Computed values

Calculations on Cu$_{4}$Ga$_{2}$NiPt$_{5}$ (space group C2/m) (under 12 GPa) with SOGGA yield a V/N of 12.5 Å3/atom.
Calculations on RbCdAsBr₃Cl₃ (space group P1, triclinic) with PBEsol yield a ΔE$_{f}$ of -1.09 eV atom⁻¹.
Calculations on HfTiMoCu (space group F-43m) with r2SCAN yield an electron-phonon mass enhancement parameter λ of 0.357 and an electronic mean free path ℓ at room temperature of 5.513 nm.
With LDA (VWN), we obtain for 1T-Se$_{2}$V (space group P$\bar{3}$m1) (+2% uniaxial strain parallel to [0001]) a total magnetic moment per atom of 0.15 Bohr magnetons per atom.
With PBE0, we obtain for Al$_{2}$S$_{3}$ (space group Cc) a highest zone-center phonon frequency of the computed cell of 510.6 1/cm.
With LDA, we obtain for NbBrCl (space group P3m1) (remark: doubtful: the cells may be in different spin or electronic states, so their differences needn't come from the stated change) a V/N of 19.7 Å3/atom.
With HSE06, we obtain for Ba$_{4}$GeS$_{4}$Se$_{4}$Si (space group Pm) a theoretical minimum direct band gap of 3.170 eV.
Calculations on CrNi5 (space group Cmmm) with HSE06 yield a total magnetic moment per atom of 1.31 Bohr magnetons per atom.